We ran ωB97M-V//r2SCAN+rVV10 on the reaction Mo(C6H6)* + H2 → MoH(C6H6)* + H* (with that H on an atom that held the fragment, with further changes of bonds) on amorphous Si3N4 with 4.3 NH2 and 4.3 NH per nm², carrying the product of Mo(C6H6)2 → Mo(C6H6)* + C6H6 (1.16 nm² cell) (remark: not checked against measurements; its edge-sharing tetrahedra may be unusually reactive; one patch of a glass that a learned potential made; other bonds change too; the precursor's own reaction is doubtful; the slab has a lower form) and found that its reaction energy from the separated reactants to the adsorbed products is 0.13 eV.
We ran r2SCAN on a free-standing (111) nanofilm (thickness 0.78 nm) of cubic intermetallic IrAl (space group Pm3̄m) (9 atomic layers, both faces Al-terminated) (remark: not checked against measurements) and found that its excess energy with respect to bulk at 0 K with metallic aluminum as the reference for surplus atoms is 0.333 eV/atom and its E_excess/A_nominal at 0 K (surplus atoms vs. metallic Al) is 1.55 J/m2.
When Mo on Pb's site in tetragonal PbTiO3 (space group P4mm) (with the pure elements as reservoirs) is calculated with rev-vdW-DF2 with HSE06 band edges (remark: not checked against measurements), the defect formation energy with EF halfway between the VBM and CBM is 1.05 eV and the stable charge state q at midgap EF is 2 e.
When the reaction Al* + 3 F* + Zn(C2H5)2(g) → Al vacancy + AlF2(C2H5)(g) + ZnF(C2H5)(g) at a top Al atom (originally bonded to 2 O and 2 F) on amorphous-phase Al₂O₃, θ(F) = 7.2 nm⁻² (1.11 nm² cell) is calculated with RPBE//r2SCAN+rVV10 (remark: r2SCAN+rVV10 missed its lab check on which materials etch; one patch of a glass that a learned potential made; the surface is metastable, as it has a lower form), the overall ΔE per removed atom is 2.22 eV.